PET-MAD-S 1.6 (machine-learned potential) run on tetragonal rutile SnO2, (100) in-plane biaxial strain of +0.75% finished: lowest ω_opt(Γ) (< 0 if imaginary) = 116.2 cm^-1